When Rb3SeO4H (space group P-43m, cubic) is calculated with DFT-LDA, the hole effective mass (harmonic mean over directions) is 0.687 m_e, the G_Hill is 14.38 GPa, the Hill Young's modulus EH is 37.48 GPa, the elastic modulus C11 is 46.61 GPa and the elastic modulus C12 is 24.28 GPa. When NaRhSe2 (space group R-3m, rhombohedral) is calculated with HSE (remark: doubtful), the hole effective mass (harmonic mean over directions) is 0.964 m_e. When LiHfNO (space group Pmmn, orthorhombic) is calculated with HSE (remark: doubtful), the hole effective mass (harmonic mean over directions) is 0.413 m_e. We ran r²SCAN on BaSrSn (space group P4/nmm, tetragonal) and found that its hole effective mass (harmonic mean over directions) is 0.203 m_e.